Computed values

- Se-Ge-S glass (32 at.% Ge and 5 at.% S, balance Se): r2SCAN (remark: a learned potential made the glass) static relative permittivity ε_r 7.982
- lanthanum titanium tantalum silicon oxide glass (Ti/(La+Ti+Ta+Si) = 0.26, Ta/(La+Ti+Ta+Si) = 0.24, Si/(La+Ti+Ta+Si) = 0.21): r2SCAN (remark: a learned potential made the glass) static relative permittivity ε_r 18.939
- titanium aluminum oxide glass (Al/(Ti+Al) = 0.26): r2SCAN (remark: a learned potential made the glass) static relative permittivity ε_r 25.114
- Te-Ge-In glass (33 at.% Ge and 11 at.% In, balance Te): r2SCAN (remark: a learned potential made the glass) static relative permittivity ε_r 25.366
- amorphous Si54Ca27La19 oxide: r2SCAN (remark: a learned potential made the glass) static relative permittivity ε_r 9.479
- IZO glass (Zn:In = 74:26): r2SCAN (remark: a learned potential made the glass) static relative permittivity ε_r 14.378
- IGZO glass (Zn:Ga:In = 79:12:9): r2SCAN (remark: a learned potential made the glass) static relative permittivity ε_r 11.949
- aluminum strontium oxide glass (Al0.78Sr0.22O1.39): r2SCAN (remark: a learned potential made the glass) static relative permittivity ε_r 9.388
- SiCaON glass (39.7 at.% Si, 2.1 at.% Ca, 11.6 at.% O and 46.6 at.% N): r2SCAN (remark: a learned potential made the glass) static relative permittivity ε_r 8.340
- Ti-Zr-O glass (cation ratio Ti:Zr = 50:50): r2SCAN (remark: a learned potential made the glass) static relative permittivity ε_r 26.880
- amorphous Hf58La30Si12 oxynitride with 42% N: r2SCAN (remark: a learned potential made the glass) static relative permittivity ε_r 22.073
- SiBaON glass (37.6 at.% Si, 3.3 at.% Ba, 20.1 at.% O and 39 at.% N): r2SCAN (remark: a learned potential made the glass) static relative permittivity ε_r 7.784
- SiMgON glass (36.9 at.% Si, 3.6 at.% Mg, 23.8 at.% O and 35.7 at.% N): r2SCAN (remark: a learned potential made the glass) static relative permittivity ε_r 7.376
- hafnium yttrium zirconium scandium oxide glass (Y/(Hf+Y+Zr+Sc) = 0.26, Zr/(Hf+Y+Zr+Sc) = 0.19, Sc/(Hf+Y+Zr+Sc) = 0.13): r2SCAN (remark: a learned potential made the glass) static relative permittivity ε_r 21.474
- amorphous Zn63Ga22Si15 oxide: r2SCAN (remark: a learned potential made the glass) static relative permittivity ε_r 10.887
- zirconium silicon lanthanum hafnium oxide glass (Si/(Zr+Si+La+Hf) = 0.19, La/(Zr+Si+La+Hf) = 0.11, Hf/(Zr+Si+La+Hf) = 0.05): r2SCAN (remark: a learned potential made the glass) static relative permittivity ε_r 19.154
- tin aluminum indium oxide glass (Al/(Sn+Al+In) = 0.19, In/(Sn+Al+In) = 0.12): r2SCAN (remark: a learned potential made the glass) static relative permittivity ε_r 14.095
- silicon phosphorus potassium oxide glass (P/(Si+P+K) = 0.28, K/(Si+P+K) = 0.05): r2SCAN (remark: a learned potential made the glass) static relative permittivity ε_r 4.362
- amorphous Zn73Sn27 oxide: r2SCAN (remark: a learned potential made the glass) static relative permittivity ε_r 14.360
- zinc hafnium tin oxide glass (Hf/(Zn+Hf+Sn) = 0.17, Sn/(Zn+Hf+Sn) = 0.17): r2SCAN (remark: a learned potential made the glass) static relative permittivity ε_r 14.460
- SiAlZrON glass (27.5 at.% Si, 8.6 at.% Al, 4.9 at.% Zr, 21.2 at.% O and 37.7 at.% N): r2SCAN (remark: a learned potential made the glass) static relative permittivity ε_r 9.569
- SiAlON glass (26.1 at.% Si, 11.2 at.% Al, 50.2 at.% O and 12.5 at.% N): r2SCAN (remark: a learned potential made the glass) static relative permittivity ε_r 5.401
- Zr-Ti-Si-Hf-O glass (cation ratio Zr:Ti:Si:Hf = 58:26:11:5): r2SCAN (remark: a learned potential made the glass) static relative permittivity ε_r 20.916
- SiCaON glass (29.3 at.% Si, 14.4 at.% Ca, 23.1 at.% O and 33.2 at.% N): r2SCAN (remark: a learned potential made the glass) static relative permittivity ε_r 9.902